Computed values

We ran r²SCAN+U+rVV10 on KHg2MnCl8 [P-1] and found that its avg. Bader charge (K) is 0.89 e, its avg. Bader charge (Hg) is 0.93 e, its avg. Bader charge (Mn) is 1.60 e and its avg. Bader charge (Cl) is -0.54 e.
We ran r²SCAN+rVV10 on C16H28CuN2O10S4 [P-1] and found that its avg. Bader charge (N) is -1.12 e, its avg. Bader charge (H) is 0.24 e, its avg. Bader charge (Cu) is 0.71 e, its avg. Bader charge (C) is 0.48 e, its avg. Bader charge (O) is -1.23 e and its avg. Bader charge (S) is -0.13 e.